Simulation summary

Task: estimate the PBEsol+DMFT result for MoCoFe2 [P4/mmm, No. 123].
Answer: calculated VBM–CBM gap 0.0 eV

Q: What does vdW-DF2 give for Ca3LaSe4 [Cmmm]?
A: The calculated VBM–CBM gap is 0.0 eV.